Computed values

At the r²SCAN+rVV10 level, the cesium silver oxide CsAgO2 [Cmcm, orthorhombic] shows a ΔHf of -0.79 eV per atom. At the r²SCAN level, the Pt-Pb-Bi compound Pt2PbBi [P-6m2, hexagonal] shows a ΔHf of -0.29 eV per atom. According to r²SCAN, Pd3AsSe5 [P31m] has a ΔHf of -0.29 eV per atom. According to r²SCAN, the rhenium osmium boride Re5Os2B4 [R3m, rhombohedral] has a ΔHf of -0.23 eV per atom. According to r²SCAN+U, CdNiO3 [P63/mmc] has a ΔHf of -0.77 eV per atom. At the r²SCAN level, the potassium lithium phosphide KLi2P2 [I4/mmm, tetragonal] shows a ΔHf of -0.60 eV per atom. At the r²SCAN level, PbGd2Se4 [I-42d] shows a ΔHf of -1.67 eV per atom. According to r²SCAN+rVV10, the manganese cobalt hydride Mn2CoH5 [I4mm, tetragonal] has a ΔHf of -0.11 eV per atom. At the r²SCAN+rVV10 level, beta-magnesium chloride shows a ΔHf of -2.23 eV per atom. In experiments on MgCl2 (R-3m), the formation enthalpy is -641.83 kJ/mol (298 K). At the PBE level, zinc-blende lithium bromide shows a ΔHf of -1.57 eV per atom. Experiment gives LiBr (NaCl type, Fm-3m) a formation enthalpy of -83.9 kcal/mol, or -1.82 eV/atom (298 K). At the r²SCAN+rVV10 level, Cr2SeCl8 [C2/m] shows a ΔHf of -1.21 eV per atom. At the r²SCAN level, Lu3Ni3Al3H2 [P-62m] shows a ΔHf of -0.62 eV per atom.